Simulation summary

Within PBE+D3, a (11-20)-oriented surface of Ga2NAs [R3m, no. 160] (7.1-Å-thick slab) is found to have an ionization energy of 4.88 eV.
Within DFT (PBE), Ti6MoWC2N2 [C2, no. 5] is found to have a volume of 12.9 Å³ per atom.
Within DFT (PBE), a (010)-oriented surface of SiC [Cm, no. 8] (4.2-Å-thick slab) is found to have a density of states within about 0.2 eV of the Fermi level of 0.195 states/eV per atom.
Fe8Co4NiPd3 [Pmm2] was studied in PET-OMat-S (machine-learned potential) (remark: doubtful: the cell and its end members may not have kept one structure), where its energy of mixing from Fe2CoNi and Fe2CoPd in the Pmma structure equals 40.90 meV/atom.
Within DFT-LDA, Sr substituting for K in KNaH2 [P4/mmm] (25% Sr) is found to have a computed widest gap near the Fermi level of 1.814 eV and a computed gap between filled and empty levels of 0.000 eV.
A (11-20)-oriented surface of In4GaAs5 [R3m, no. 160] (6.4-Å-thick slab) was studied in WC, where its electron affinity equals 4.52 eV.
Within DFT (PBEsol), the neutral Si_Ge defect (site 3 of 3) in Ge3Si7 [R3m, no. 160] (30-atom supercell, Si-rich conditions) (remark: doubtful: it includes the strain energy of another functional's geometry) is found to have a formation energy of 0.03 eV.
A (110)-oriented surface of zincblende HgSe [F-43m, no. 216] (10.9-Å-thick slab) was studied in DFT (r2SCAN), where its surface energy equals 0.20 J/m².
Within DFT (r2SCAN), the (110) surface of half-Heusler YAuSn [F-43m] (9.4 Å film) is found to have a surface energy of 1.34 J/m².
Within DFT (PBEsol), the neutral Va_P defect (next to 2 Ga and 2 In) in InGa3P2As2 [Pmm2, no. 25] (+1% biaxial strain in the (001) plane ({001} in the parent tetragonal cell), 32-atom supercell, referenced to the pure elements) is found to have a formation energy of 2.68 eV.
Within DFT (PBEsol), a (010)-oriented surface of RhSi [P2_1/c, no. 14] (4.6-Å-thick slab) is found to have a computed band gap of 0.00 eV.
The (010) surface of WMoO5 [Amm2] (9.3 Å film) was studied in DFT (PBEsol), where its mean distance to the nearest neighbour equals 1.862 Å, its distance between the film's outermost nuclei equals 8.326 Å and its shortest distance between two atoms equals 1.802 Å.